Simulation summary

DFT (LDA) predicts that Ba2SrY in Cmmm has a formation enthalpy of 0.15 eV/atom.
DFT-PBEsol predicts that CuGaSe2 in P-4m2 has a formation enthalpy of -0.45 eV/atom. As measured, CuGaSe2 (I-42d) has a formation enthalpy of -316.6 kJ/mol.
PET-MAD-S 1.6 (machine-learned potential) predicts that NaBaSeF in P4/nmm has a formation enthalpy of -2.66 eV/atom.
PET-OMat-S (machine-learned potential) gives W3SnS7Se in P3m1 (remark: doubtful: it includes the strain energy of another functional's geometry) a formation enthalpy of -0.52 eV/atom.
hybrid DFT (HSE06) predicts that NaLi2S9 in Imm2 has a formation enthalpy of -0.41 eV/atom.
DFT (r2SCAN) gives InAl4SbAs4 in Imm2 a formation enthalpy of -0.49 eV/atom.
DFT-PBEsol predicts that FeVF6 in Fm-3m (remark: not the ground state) has a formation enthalpy of -2.49 eV/atom.
hybrid DFT (HSE06) predicts that TlGeP in P3m1 has a formation enthalpy of 0.12 eV/atom.
r2SCAN-L predicts that HfVGe in P4/nmm (remark: doubtful: it includes the strain energy of another functional's geometry) has a formation enthalpy of -0.61 eV/atom.
MS-PBEl gives BaAu2Sn in R-3m a formation enthalpy of -0.63 eV/atom.
DFT-PBEsol gives LaCu4In2 in I4/mmm a formation enthalpy of -0.18 eV/atom.
PET-OMat-S (machine-learned potential) gives Mg2Sc2Cu4B in I4/mmm a formation enthalpy of -0.02 eV/atom.
vdW-DF2 gives Li2Bi2O2SSe in P4mm a formation enthalpy of -1.26 eV/atom.
DFT (LDA) gives RbMgRhCl6 in P312 (remark: doubtful: it includes the strain energy of another functional's geometry) a formation enthalpy of -1.55 eV/atom.
DFT (r2SCAN) gives rhombohedral perovskite PrAlO3 a formation enthalpy of -3.63 eV/atom.
RPA@r2SCAN predicts that KIrS2 in P3m1 has a formation enthalpy of -0.77 eV/atom.